Computed values

PBEsol predicts that the (11-20) surface of Li4NCl (R-3m) (7.2 Å film) has a mean distance to the nearest neighbour of 2.005 Å, a distance between the film's outermost nuclei of 5.707 Å and a shortest distance between two atoms of 1.867 Å.

PBEsol predicts that a barium atom occupying a strontium lattice site (BaSr) in MgCu2-type SrAl2 (doped with 25% barium) has a density of states within about 0.4 eV of the Fermi level of 0.519 states/eV per atom.

SevenNet-0 (machine-learned potential) gives the (100) surface of LaMnAs (P4/nmm) (4.0 Å film) a surface energy of 0.82 J/m².

PBE predicts that hexagonal close-packed rhodium metal has a density of states within about 0.2 eV of the Fermi level of 1.629 states/eV per atom.

AM05 predicts that Mg6AsP2Br3 (R32, No. 155) has a volume of 25.5 Å³ per atom.

vdW-DF2 gives the (11-20) surface of RuCuAl4 (R-3m) (8.1 Å film) a work function of 4.28 eV.

LDA predicts that δ-titanium dihydride (remark: doubtful: it includes the strain energy of another functional's geometry) has a formation energy of -0.74 eV per atom. Experiment gives TiH2 (Fm-3m) a formation enthalpy of -144 kJ/mol (cubic, 298 K).

PBE gives the (110) surface of Ba2AgSb (Fm-3m) (8.9 Å film) a calculated band gap of 0.19 eV.

r2SCAN gives Ti2TaPd3Ge3 (Amm2, No. 38) a volume of 15.6 Å³ per atom.

PBE predicts that ordered Ge0.2Si0.8 (Cm, No. 8) has a volume of 21.1 Å³ per atom.

PBE gives neutral interstitial germanium (Ge_i) in ordered Ge0.75Si0.25 (R-3m, No. 166) (in the silicon-rich limit, using a cell of 32 atoms) a formation energy of 3.01 eV.

PBE+D3(BJ) predicts that a phosphorus atom occupying a selenium lattice site (PSe) in MoSeTe (P63mc, No. 186) (1 out of 8) has a lattice constant a of 3.393 Å, a lattice constant c of 12.90 Å, a mean distance from the doped site to its 3 nearest neighbours of 2.407 Å and a change in volume per atom of -1.674 %.

r2SCAN gives the BZO (100) surface (I4/mcm, No. 140) (film thickness 11.9 Å) a surface energy of 1.32 J/m².

PBE+D3(BJ) gives MoWS4 (Cm) (remark: doubtful) a mean electron effective mass of 0.70 electron masses.

r2SCAN+D3(BJ) gives antimony sulfide (Pnma, No. 62) a mean electron effective mass of 0.46 electron masses.

LAK predicts that a neutral nitrogen vacancy (VN) (site 2 of 2) in Hf5CN4 (Immm, No. 71) (cell size N_atoms = 30) has a density of states within about 0.4 eV of the Fermi level of 0.260 states/eV per atom.

SevenNet-0 (machine-learned potential) gives In3Al3SbP2As3 (P31m, No. 157) a volume of 26.3 Å³ per atom.

MACE-MPA-0 (machine-learned potential) gives MnCoPt3Ni3 (P4mm, No. 99) an elastic constant C44 of 113.6 GPa and a Poisson's ratio (Hill average) of 0.310.

PBE gives a neutral Si interstitial in Sn2GeSi5 (Cm) (32-atom cell, from the pure elements) a formation energy of 2.46 eV.

PBE0 gives GaAlS3 (Cm, No. 8) a calculated band gap of 3.03 eV.

PBE gives a film with its surfaces parallel to the (11-20) planes of AlBAs2 (~9 Å slab cut parallel to {110} of the cubic parent structure, with Sb occupying the outermost As sites) a calculated band gap of 0.41 eV.

revTPSS gives the Cd2PI (11-20) surface (P3m1, No. 156) (film thickness 8.7 Å) a calculated smallest direct gap of 1.534 eV.

PBE gives the (11-20) surface of InAlAsSb (P3m1) (4.3 Å film) an electron affinity of 3.49 eV.

LDA gives neutral antisite silicon on the tin sublattice (SiSn) in ordered Sn0.2Si0.8C (R3m, No. 160) (cell size N_atoms = 40) a mean outward shift of the defect site's first shell of neighbours of -0.185 Å and a largest shift of a host atom of 0.227 Å.